Simulation summary

DFT (PBEsol) run on Ga2AlN3 in I-4m2, tetragonal, -2.25% biaxial strain in the (110) plane, other dimensions held finished: total energy per atom referenced to zero strain = 16.74 meV/atom, direction-averaged in-plane stress σip (positive for tension) = -10.59 GPa
PET-MAD-S 1.6 (machine-learned potential) run on CuPt-ordered Ga2AsSb, +3% biaxial strain in the (0001) plane, other dimensions held finished: total energy per atom referenced to zero strain = 18.61 meV/atom, direction-averaged in-plane stress σip (positive for tension) = 3.607 GPa